DFT results

Crystal	Space group	Theory	Result
monoclinic Cu2NiO3	C2/m	r²SCAN	E_form -0.83 eV/atom
cubic F6HfPb	Fm-3m	HSE06	E_form -3.40 eV/atom
Li2WSe4	I-42m	r²SCAN	theoretical bandgap energy 1.57 eV
Rb2BaP2O7	R-3m	HSE06	V/N 19.4 Å3/atom